Simulation summary

At the transition-state theory on HSE06-D3(BJ)//r2SCAN+rVV10 level, the reaction N-H* + ZrCl4 → N-ZrCl3* + HCl on amorphous Si3N4 surface with 4.3 NH2 nm⁻² and 4.3 NH nm⁻² (surface cell area 1.16 nm², p = 10 Pa) (remark: not checked against measurements; its edge-sharing tetrahedra may be unusually reactive; one patch of a glass that a learned potential made; the slab has a lower form; with estimated vibrations) shows an Ea for desorption of the gaseous product (Arrhenius, 250 °C) of 0.41 eV and a log10 of the desorption rate constant of the gaseous product in s⁻¹ at 250 °C of 11.3.
At the transition-state theory on r2SCAN+rVV10 level, the reaction O-H* + HfCpCl3 → O-HfCl3* + CpH (HfCpCl3 = trichloro(cyclopentadienyl)hafnium) at a full inhibitor layer of bis(dimethylamino)dimethylsilane (bound by SiMe2(NMe2)2 + H* → SiC4H12N* + C2H7N; 1.7 per nm²), less one molecule per cell, on a-HfO2 (6.7 OH/nm²) (surface cell area 1.19 nm², p = 10 Pa) (remark: not checked against measurements; includes a rearrangement of the surface; one patch of a glass that a learned potential made; other bonds change too; with estimated vibrations) shows an Ea for desorption of the gaseous product (Arrhenius, 250 °C) of 0.72 eV, a log10 of the pre-exponential of the product desorption step in s⁻¹ at 250 °C of 16.8 and a log10 of the desorption rate constant of the gaseous product in s⁻¹ at 250 °C of 9.9.
According to transition-state theory on r2SCAN+rVV10, the reaction OH* + benzotriazole → C6H4N3* + H2O on a-SiO2 (4.1 OH/nm²) (surface cell area 1.45 nm², p = 10 Pa) (remark: not checked against measurements; one patch of a glass that a learned potential made; the slab has a lower form) has an Ea for desorption of the gaseous product (Arrhenius, 250 °C) of 0.48 eV, a log10 of the pre-exponential of the product desorption step in s⁻¹ at 250 °C of 15.3 and a log10 of the desorption rate constant of the gaseous product in s⁻¹ at 250 °C of 10.6.
At the transition-state theory on ωB97M-V//r2SCAN+rVV10 level, the reaction O-H* + BCl3 → O-BCl2* + HCl on amorphous Al2O3 with 7.2 OH per nm² (1.11 nm² cell, gas at 10 Pa) (remark: not checked against measurements; one patch of a glass that a learned potential made; other bonds change too; the slab has a lower form; with estimated vibrations) shows an Ea for desorption of the gaseous product (Arrhenius, 250 °C) of 0.41 eV and a log10 of the desorption rate constant of the gaseous product in s⁻¹ at 250 °C of 11.4.